{"formula": "La5CoAu2 (100)", "sg": "Pbam", "case": "9.0 Å slab", "xc": "r2SCAN", "workfunction [eV]": 2.63}
{"formula": "CuGeP2", "case": "film, in (110) orientation,, thickness: approx. 8 Å, indexing: ordered cell, substitution: As for outermost P", "xc": "PBEsol", "average nearest-neighbour interatomic distance [angstrom]": 2.252, "thickness d from the bottommost to the topmost atom [angstrom]": 6.409, "dNN between a substituted site and the rest of the film [angstrom]": 2.335}
{"formula": "CsMg4PAs2", "sg": "P4/mmm", "case": "neutral P_i center, vs. pure elements, 32 atoms/cell", "xc": "HSE06", "remark": "doubtful: it includes the strain energy of another functional's geometry", "E_f [eV]": 2.38}
{"formula": "lithium niobite", "sg": "P63/mmc", "case": "Re_Li center, sublattice concentration 1/8", "xc": "r2SCAN", "remark": "doubtful", "lattice parameter c [angstrom]": 10.45}